Simulation summary

Si0.5Ge0.5(100)-(2×1) with the dangling bond of every dimer atom saturated by one Cl, F atom (bonded to Si and Ge of the surface) of reacted XeF2 (split into Xe (with no bond to the surface), F (on Ge and Si) and F (on Si)), surface concentration Γ = 0.82 nm⁻²; r2SCAN+rVV10 (remark: one random arrangement of the alloy; other products may be lower); bond length between adsorbate F and surface Si 1.77 Å; bond length between adsorbate F and surface Ge 2.02 Å; height relative to the topmost heavy atom of the surface before adsorption -1.5 Å
α-cristobalite SiO2(101) surface with 2.4 OSi(CH3)3 and 2.4 OH groups per nm², F atom (in F2Si; bonded to Si; one of 2 alike) of reacted SiF2 (turned into CH3F2Si (with CH3 from the slab, on Si)), surface concentration Γ = 0.61 nm⁻²; r2SCAN+rVV10 (remark: one of several forms of this termination; other products may be lower); F-Si bond distance 1.60 Å; height relative to the topmost heavy atom of the surface before adsorption 0.3 Å